tetragonal SnAuCu [No. 139], monocrystalline with (001) top facet, current flow in the plane of that facet and normal to [100], zero surface specularity
functional: r²SCAN + a Boltzmann size-effect model
remark: not checked against measurements; its bulk resistivity comes from a calculation that missed its lab check
thin-film resistivity at 295 K (5 nm thick): 15.2 μΩ cm
thin-film resistivity at 295 K (10 nm thick): 12.1 μΩ cm
thin-film resistivity at 295 K (20 nm thick): 10.5 μΩ cm

rock-salt SnP [Fm-3m], averaged over orientations, single crystal with fully diffuse surfaces
functional: PBEsol + a Boltzmann size-effect model
remark: not checked against measurements; its bulk resistivity comes from a calculation that missed its lab check
thin-film resistivity at 295 K (5 nm thick): 16.1 μΩ cm
thin-film resistivity at 295 K (10 nm thick): 11.5 μΩ cm
thin-film resistivity at 295 K (20 nm thick): 9.11 μΩ cm
thin-film resistivity at 295 K (50 nm thick): 7.69 μΩ cm

hexagonal Pd2Si [No. 189], J ∥ [0001] on (11-20), single crystal, Fuchs-Sondheimer-type diffuse surfaces with p = 0
functional: r²SCAN + a Boltzmann size-effect model
remark: not checked against measurements; its bulk resistivity comes from a calculation that missed its lab check; the phonons aren't converged
thin-film resistivity at 295 K (5 nm thick): 31.5 μΩ cm
thin-film resistivity at 295 K (10 nm thick): 24.9 μΩ cm
thin-film resistivity at 295 K (20 nm thick): 21.4 μΩ cm

SrCu2Si2 [I4/mmm], (110) top surface, current along [1-11], single crystal with fully diffuse surfaces
functional: r²SCAN + a Boltzmann size-effect model
remark: not checked against measurements; its bulk resistivity comes from a calculation that missed its lab check
thin-film resistivity at 295 K (5 nm thick): 17.9 μΩ cm
thin-film resistivity at 295 K (10 nm thick): 13.4 μΩ cm
thin-film resistivity at 295 K (20 nm thick): 11.0 μΩ cm

tetragonal InRuSc2 [No. 123], grain-boundary-free, perfectly rough surfaces (p = 0), orientationally averaged
functional: RPBE + a Boltzmann size-effect model
remark: not checked against measurements; its bulk resistivity comes from a calculation that missed its lab check
thin-film resistivity at 295 K (5 nm thick): 37.8 μΩ cm
thin-film resistivity at 295 K (10 nm thick): 26.8 μΩ cm
thin-film resistivity at 295 K (20 nm thick): 21.0 μΩ cm
thin-film resistivity at 295 K (50 nm thick): 17.7 μΩ cm

rock-salt NbC [No. 225], monocrystalline with (001) top facet, current flow in the plane of that facet and normal to [110], zero surface specularity
functional: r²SCAN + a Boltzmann size-effect model
remark: not checked against measurements; its bulk resistivity comes from a calculation that missed its lab check
thin-film resistivity at 295 K (5 nm thick): 28.7 μΩ cm
thin-film resistivity at 295 K (10 nm thick): 26.6 μΩ cm
thin-film resistivity at 295 K (20 nm thick): 25.6 μΩ cm

tetragonal Be2Nb3 [No. 127], J ∥ [010] on (101), single crystal, Fuchs-Sondheimer-type diffuse surfaces with p = 0
functional: r²SCAN + a Boltzmann size-effect model
remark: not checked against measurements; its bulk resistivity comes from a calculation that missed its lab check
thin-film resistivity at 295 K (5 nm thick): 59.9 μΩ cm
thin-film resistivity at 295 K (10 nm thick): 53.6 μΩ cm
thin-film resistivity at 295 K (20 nm thick): 50.7 μΩ cm

cubic InPtLi2 [No. 216], grain-boundary-free, perfectly rough surfaces (p = 0), orientationally averaged
functional: r²SCAN+SOC + a Boltzmann size-effect model
remark: not checked against measurements; its bulk resistivity comes from a calculation that missed its lab check
thin-film resistivity at 295 K (5 nm thick): 18.5 μΩ cm
thin-film resistivity at 295 K (10 nm thick): 14.0 μΩ cm
thin-film resistivity at 295 K (20 nm thick): 11.7 μΩ cm
thin-film resistivity at 295 K (50 nm thick): 10.2 μΩ cm